First-principles data

wurtzite aluminium nitride, O_N-Hᵢ associate, charge +1, spin 1/2, about Cs symmetry, nucleus: O with 4 Al at 1.93 to 1.98 Å, part of the defect, 2.32 Å from the atom with the most spin; PBEsol on HSE06 geometries (remark: this charge is never the stable one); isotropic part of the ¹⁷O hyperfine tensor: -16.4 MHz; electron–nuclear dipolar coupling constant T for ¹⁷O (A∥ = A_iso + 2T): -4.24 MHz; ¹⁷O NQCC: 0.33 MHz; integrated spin magnetization in the atom's Voronoi volume: 0.026 electrons
single gas-phase pair of neutral H and O atoms, lowest-energy state found, with respect to the isolated atoms; scalar-relativistic ωB97M-V (remark: not checked against measurements); two-body interaction energy at 0.6 Å separation: 4.619 eV; two-body interaction energy at 0.7 Å separation: -1.015 eV; two-body interaction energy at 0.8 Å separation: -3.553 eV
Ce-substituted Hf₀.₅Zr₀.₅O₂ (monoclinic, P21/c) with a Ce cation fraction of 6.25%, in-plane lattice fixed to the polar phase's (111) plane at +2% biaxial strain, most stable orientation of this phase, one Hf₁₅Zr₁₅Ce₂O₆₄ special quasirandom structure; r2SCAN meta-GGA (remark: not checked against measurements); film energy relative to the polar orthorhombic phase (Pca2_1) film: -8.8 meV per formula unit
clean Cu(111), Cl atom (bonded to Sb) of intact adsorbed SbCl3, coverage = 1.14/nm2; RPBE ΔSCF on r²SCAN+rVV10 geometries (remark: its lab check passed, but had no case like this; at best metastable, as a reacted form is lower; a charge-transfer final state, so the main line may lie higher); binding energy of the Cl 2p3/2 photoemission line (zero at the Fermi level, calibrated using one measured line): 197.91 eV
monoclinic (P21/c) HfO2 with Sb on 18.8% of the cation sites and compensating vacancies on 4.69% of the O sites, stress-free, one quasi-random Hf26Sb6O61 cell; HSE06 hybrid DFT (remark: not checked against measurements); mean optical dielectric constant: 4.50
gas-phase reaction Ru(CO)4(OH2) → Ru(CO)4 + H2O; ωB97M(2)//PBE0-D3(BJ) (remark: this method missed its lab check); bond dissociation enthalpy (BDE) at 298 K: 33.4 kJ mol⁻¹
low-density amorphous structure of InGaZnO₄ at 5.53 grams per cubic centimetre, O atom (bonded to 2 In, 1 Ga and 1 Zn at 2.03 to 2.18 Å), pristine, quenched model 1; HSE06 on r²SCAN geometries (remark: such values missed their lab check; a learned potential made the glass); ¹⁷O quadrupole coupling constant (C_Q): -2.37 MHz
dissociative electron ionisation of isolated Mo(CO)(N₂) (products: Mo(CO), N₂⁺, 2 e⁻); PBE0-D3(BJ)//ωB97X-D3(BJ) (remark: not checked against measurements; a ground state's spin is unsure); reaction threshold energy from thermochemistry at 0 K: 16.63 eV
unsupported 5-cation-layer Hf₀.₅Zr₀.₅O₂ (101) slab cleaved from the tetragonal P42/nmc phase, indexing cell: 3.6 × 3.6 × 5.2 Å, cation order: alternating Hf/Zr planes, NH₃ coverage: 3 per 45 Å² cell on each face; r²SCAN+rVV10 (remark: not checked against measurements; it may have no barrier to the lower form; some molecules are loosely bound and turn easily; sensitive to the arrangement of H; only metastable); ⟨q_Bader⟩ of cations in cation layer 1 (numbered from the higher-E_vac side): 2.64 e; ⟨q_Bader⟩ of cations in cation layer 2 (numbered from the higher-E_vac side): 2.67 e; ⟨q_Bader⟩ of cations in cation layer 3 (numbered from the higher-E_vac side): 2.68 e; ⟨q_Bader⟩ of cations in cation layer 4 (numbered from the higher-E_vac side): 2.67 e; ⟨q_Bader⟩ of cations in cation layer 5 (numbered from the higher-E_vac side): 2.66 e
amorphous Al2O3 with 7.2 OH per nm², band of the O-H stretch of OH bonded to two Al (the 3rd highest in wavenumber of 3 such; one mode per cell), 1.1 nm² cell; r²SCAN+rVV10 (remark: not checked against measurements; one small patch, and a learned potential made the glass); infrared intensity per cell for polarization perpendicular to the surface: 72 km/mol
single gas-phase pair of neutral Ne and Ru atoms, lowest-energy state found, with respect to the isolated atoms; scalar-relativistic Hartree-Fock (remark: not checked against measurements); two-body interaction energy at 0.2 Å separation: 8291.9 eV; two-body interaction energy at 0.25 Å separation: 5129.1 eV; two-body interaction energy at 0.3 Å separation: 3339.0 eV; two-body interaction energy at 0.35 Å separation: 2285.5 eV; two-body interaction energy at 0.4 Å separation: 1633.1 eV; two-body interaction energy at 0.45 Å separation: 1198.3 eV
h-boron nitride, Mg_B-Hᵢ associate, at the measured lattice, charge 0, Cs symmetry, atom: the defect's H, with 1 N and 1 Mg as neighbours; r2SCAN meta-GGA; largest eigenvalue of the on-site force-constant matrix (all other atoms held fixed): 39.1 eV/Å²; self-force constant along the middle principal axis with the rest of the lattice frozen: 4.80 eV/Å²; on-site IFC (softest axis, other atoms fixed): 4.07 eV/Å²; H − D isotopic difference in harmonic zero-point vibrational energy (ZPVE): 96 meV